First-principles data

We ran BEEF-vdW (VASP) on O* on Ni_ML/Co/Ni(111) and found that its ΔE_ads(O, θ = 1/4 ML) is -1.97 eV, its ΔE_ads(O, 1/4 → 1/2 ML) is -0.976 eV and its oxygen adsorption energy for the coverage step from 1/2 to 1 ML is 0.557 eV. We ran the mean of r2SCAN and BEEF-vdW on oxygen on Ir(111) at +2.8% strain and found that its ΔE_ads(O, θ = 1/4 ML) is -1.84 eV, its work function at 1/4 ML relative to the clean surface is 0.08 eV, its out-of-plane O vibration frequency at 1/4 monolayer is 430 cm-1 and its ΔE_swap of the top two layers with O adsorbed is 0.00 eV per atom. We ran PET-MAD (a learned potential) on oxygen on a monolayer of Pt on Ir(111) at +2% strain and found that its ΔE_ads(O, θ = 1/4 ML) is -1.87 eV, its ΔE_ads(O, 1/4 → 1/2 ML) is -1.24 eV, its oxygen adsorption energy for the coverage step from 1/2 to 1 ML is -0.0408 eV and its out-of-plane O vibration frequency at 1/4 monolayer is 446 cm-1. When adsorbed oxygen on a single-layer Al skin on Ti(0001) (slab strained by -4.5%) is calculated with PET-MAD (a learned potential), the ΔE_ads(O, θ = 1/4 ML) is -5.32 eV, the ΔE_ads(O, 1/4 → 1/2 ML) is -5.44 eV, the oxygen adsorption energy for the coverage step from 1/2 to 1 ML is -6.09 eV and the out-of-plane O vibration frequency at 1/4 monolayer is 385 cm-1. When O/Cu/Pt/Cu(111) at +9% strain is calculated with PET-MAD (a learned potential), the ΔE_ads(O, θ = 1/4 ML) is -3.08 eV, the ΔE_ads(O, 1/4 → 1/2 ML) is -2.06 eV, the oxygen adsorption energy for the coverage step from 1/2 to 1 ML is -0.64 eV and the out-of-plane O vibration frequency at 1/4 monolayer is 405 cm-1. We ran r2SCAN (VASP) on atomic oxygen on the V(110) surface and found that its ΔE_ads(O, θ = 1/4 ML) is -5.54 eV, its ΔE_ads(O, 1/4 → 1/2 ML) is -4.82 eV, its oxygen adsorption energy for the coverage step from 1/2 to 1 ML is -3.77 eV and its out-of-plane O vibration frequency at 1/4 monolayer is 522 cm-1. We ran RPA (VASP) on O/Ru/Rh/Ru(0001) at +2% strain and found that its ΔE_ads(O, θ = 1/4 ML) is -2.99 eV, its ΔE_ads(O, 1/4 → 1/2 ML) is -2.51 eV and its oxygen adsorption energy for the coverage step from 1/2 to 1 ML is -2.04 eV. We ran PET-MAD (a learned potential) on oxygen on a monolayer of Tc on Ru on Tc(0001) and found that its ΔE_ads(O, θ = 1/4 ML) is -4.54 eV, its ΔE_ads(O, 1/4 → 1/2 ML) is -4.33 eV, its oxygen adsorption energy for the coverage step from 1/2 to 1 ML is -4.02 eV and its out-of-plane O vibration frequency at 1/4 monolayer is 518 cm-1.